First-principles data

According to DFT (LDA), BaSrLaRuO6 (R3) (remark: doubtful: it includes the strain energy of another functional's geometry) has a formation energy of -2.69 eV per atom.
At the DFT (r2SCAN) level, a substitutional Sn impurity at the Y site (Sn_Y) in AgAuY₂O₄ (P6̄m2) (1 in 8) shows a substitution energy of 6.70 eV.
According to HSE06@PBE, a freestanding sheet of Li₃AlGa₂S₆ (C2) (1 layer) has a calculated band gap of 3.81 eV.
According to RPBE, LaCu₂Ge₂ (I4/mmm) has a density of states within about 0.4 eV of the Fermi level of 0.289 states/eV per atom.